First-principles data

At the DFT (LDA) level, cubic Ir1 Li1 Pb1 Zr1 [F$\bar{4}$3m] (remark: doubtful) shows an electron effective mass m* of 2.20 m_e.
According to DFT-r2SCAN, monoclinic Br1 Cl4 In3 Na2 [C2/m] (remark: doubtful) has an electron effective mass m* of 0.40 m_e.